Computed values

PBE0-D3(BJ) run on gas-phase reaction Rh(allyl)(CO)2 + NH3 → Rh(NH2)(CO)2 + propene (remark: not checked against measurements) finished: ΔH_rxn at 298 K = 111.0 kJ mol⁻¹, ΔS(298 K, 1 bar) for the reaction = 38 J/(mol K)
ωB97M-V//ωB97X-D3(BJ) run on the gas-phase reaction HF + Si(NH2)(OSiH3)3 → NH3 + SiF(OSiH3)3, second reactant: a molecular model of an amino group on oxide; surface modeled: silicon oxynitride (remark: not checked against measurements) finished: Δ_rH(298 K) = -81.4 kJ mol⁻¹, reaction Gibbs free energy (T = 100 °C, p = 1 bar) = -79.1 kJ mol⁻¹, reaction Gibbs free energy (T = 200 °C, p = 1 bar) = -78.2 kJ mol⁻¹, reaction Gibbs free energy (T = 300 °C, p = 1 bar) = -77.1 kJ mol⁻¹, reaction Gibbs free energy (T = 400 °C, p = 1 bar) = -75.8 kJ mol⁻¹
CCSD(T)//PBE0-D3(BJ) run on gas-phase reaction Al(N(CH3)2)Br2 → AlBr2 + N(CH3)2 (remark: not checked against measurements) finished: Δ_rH(298 K) = 391.3 kJ mol⁻¹
CCSD(T)//PBE0-D3(BJ) run on gas-phase reaction SiI3OC(CH3)(CHC(CH3)(O)) → SiI2OC(CH3)(CHC(CH3)(O)) + I finished: Δ_rH(298 K) = 128.6 kJ mol⁻¹
ωB97M-V//PBE0-D3(BJ) run on gas-phase reaction SiMe3(OEt) → SiMe3(OH) + C2H4 (remark: not checked against measurements) finished: ΔH_rxn at 298 K = 57.3 kJ mol⁻¹, free energy change ΔG for the reaction at 298 K, 1 bar = 10 kJ mol⁻¹, free energy change ΔG for the reaction at 500 K, 1 bar = -24 kJ mol⁻¹, free energy change ΔG for the reaction at 700 K, 1 bar = -59 kJ mol⁻¹
ωB97M(2)//PBE0-D3(BJ) run on gas-phase reaction Ni(MeCp)2 + HF → Ni(MeCp)F + MeCpH (remark: not checked against measurements) finished: ΔH_rxn at 298 K = 91.6 kJ mol⁻¹
CCSD(T)//PBE0-D3(BJ) run on gas-phase reaction TiCp2Me2 + HF → TiCp2MeF + CH4 (remark: not checked against measurements) finished: ΔH_rxn at 298 K = -187.6 kJ mol⁻¹
PBE0-D3(BJ) run on the gas-phase reaction Sr(dmap)2 + H2O → Sr(OH)(dmap) + Hdmap, dmap: 1-dimethylamino-2-propoxo (remark: not checked against measurements) finished: ΔH_rxn at 298 K = 44.6 kJ mol⁻¹, ΔS(298 K, 1 bar) for the reaction = 63 J/(mol K)
PBE0-D3(BJ) run on the gas-phase reaction Sc(Me-amd)3 → ScH(Me-amd)2 + CH3NC(CH3)NCH2, Me-amd: N,N'-dimethylacetamidinate (remark: not checked against measurements) finished: Δ_rH(298 K) = 326.0 kJ mol⁻¹, reaction entropy change, ΔS_r, at 298 K and 1 bar = 184 J/(mol K)
ωB97M-V//ωB97X-D3(BJ) run on the gas-phase oxidative addition Pt(CH3)2(CO)2 + HCl → PtH(CH3)2Cl(CO)2 (remark: this method missed its lab check on transition metals' reaction enthalpies; the path may end in a higher isomer of the product) finished: Δ_rH(298 K) = 18.5 kJ mol⁻¹, reaction Gibbs free energy (T = 100 °C, p = 1 bar) = 72.1 kJ mol⁻¹, reaction Gibbs free energy (T = 200 °C, p = 1 bar) = 86.8 kJ mol⁻¹, reaction Gibbs free energy (T = 300 °C, p = 1 bar) = 101.5 kJ mol⁻¹, reaction Gibbs free energy (T = 400 °C, p = 1 bar) = 116.2 kJ mol⁻¹
r2SCAN-D4//PBE0-D3(BJ) run on gas-phase reaction Hf(OMe)4 + HF → HfF(OMe)3 + MeOH (remark: not checked against measurements) finished: ΔH_rxn at 298 K = -50.8 kJ mol⁻¹
ωB97M-V//ωB97X-D3(BJ) run on the gas-phase ligand exchange GeH4 + Zn(C2H5)2 → GeH3CH2CH3 + ZnH(C2H5) (remark: not checked against measurements) finished: Δ_rH(298 K) = -12.5 kJ mol⁻¹, reaction Gibbs free energy (T = 100 °C, p = 1 bar) = -18.8 kJ mol⁻¹, reaction Gibbs free energy (T = 200 °C, p = 1 bar) = -21.4 kJ mol⁻¹, reaction Gibbs free energy (T = 300 °C, p = 1 bar) = -24.1 kJ mol⁻¹, reaction Gibbs free energy (T = 400 °C, p = 1 bar) = -27.0 kJ mol⁻¹